| Formula | Case | Functional | Remark | σ_surf along the 5.04 Å cell vector (tension-positive convention) [N/m] | Surface stress τ transverse to the 5.04 Å unit-cell edge (τ > 0 tensile) [N/m] | Magnitude of the surface shear stress along the 5.04 Å cell edge [N/m] |
|---|---|---|---|---|---|---|
| a free-standing (010) film of 2 cation layers cut from polar orthorhombic (Pca21) HfO2 | polar axis c, bare | r2SCAN+rVV10 | not checked against measurements | -3.70 | 0.33 | 0.00 |
| freestanding Hf0.5Zr0.5O2 membrane with (101) faces and 6 cation layers, derived from the polar oIII polymorph (Pca2_1) | P ∥ c, alternating Hf/Zr planes, 3 H2O(ads) per face and 1 H⁺ moved (P+ face → P− face) per 37 Å² | r2SCAN+rVV10 | not checked against measurements | -0.13 | 0.20 | 0.68 |